compound	space group	case	theory	remark	result	measured
Nb7Si	I4/mmm	cell parameters taken from V7Si	LAK	-	density of states within about 0.2 eV of the Fermi energy 0.762 states/eV per atom	-
Zr2PtNi3Si4	P-4m2	-	vdW-DF2	-	formation energy from the elements -0.6 eV/atom	-
Ba2UP2O10	C2/m	+1.5% (100) biaxial strain	DFT-PBEsol	-	calculated band-gap energy 2.3 eV	-
Cr2HfVN4	R3m	-	SevenNet-l3i5 (machine-learned potential)	-	volume per atom 9 Å^3/atom	-
Bi2Ge2O7	Fd-3m	-	DFT-PBEsol	-	volume per atom 12 Å^3/atom	-
Sr4PbSnS6	C2/m	-	DFT (LDA)	-	formation energy from the elements -1.7 eV/atom	-
ordered FeSi4As1.5P2.5	P1	P1 ordered phase, 53% dissimilar pairs	PET-OMat-S (machine-learned potential)	-	formation energy from the elements -0.2 eV/atom	-
Rb2LaBiTe4	P2/m	at 1 GPa	DFT-r2SCAN	-	transverse elastic wave velocity in the polycrystal 1.734 km s⁻¹; θD from the mean sound velocity 169.5 K	-
C3H5NS2	P-1	at 3 GPa	HSE06+D3	-	me* 2.29 m₀	-
Ga2O3	P63/mmc	-	DFT-HSE06	-	calculated direct gap Eg,dir 3.937 eV; shear modulus (VRH average) 85.64 GPa; VRH Young's modulus 227.0 GPa; second-order elastic constant C11 345.9 GPa; second-order elastic constant C12 233.7 GPa; second-order elastic constant C13 115.0 GPa	Ga2O3 (β, C2/m): smallest direct gap 4.9 eV (ARPES), shear modulus 88 GPa (298 K, Voigt average of measured single-crystal stiffnesses), Young's modulus 228 GPa (Voigt average from measured single-crystal stiffnesses)
Lu2O	P-3m1	-	DFT-PBEsol	without LO-TO splitting	highest phonon wavenumber at q = 0 (without LO–TO splitting) 320 cm⁻¹	-
Mn3Au5	P4/mmm	-	DFT-PBEsol	-	magnetic moment per atom 1.5 μB/atom	-